DFT results

r²SCAN+rVV10 run on RhNiSr2 (R3m) finished: energy of exfoliation = 39.0 meV/Å^2, exfoliation energy per atom = 146 meV/atom, monolayer density of states at the Fermi level = 0.51 per eV per atom, monolayer work function = 2.79 eV, monolayer thickness between outermost atomic centers = 3.76 Å